{"compound": "pristine α-Al2O3(0001)", "system": "surface Al atom (bonded to 3 O, and to C of the adsorbate; 0.4 Å above the adsorbate-free surface's top heavy atom) beside intact adsorbed pyrrole, adsorbed at a surface density of 0.73 × 10¹⁴ per cm²", "method": "r²SCAN ΔSCF on r²SCAN+rVV10 geometries", "EB(Al 2p3/2) − EB(substrate Al 2p3/2) [eV]": -0.37, "Al 2p3/2 initial-state shift vs. the substrate line [eV]": -0.53, "final-state relaxation term in BE(Al 2p3/2) − BE(substrate Al 2p3/2) [eV]": 0.16}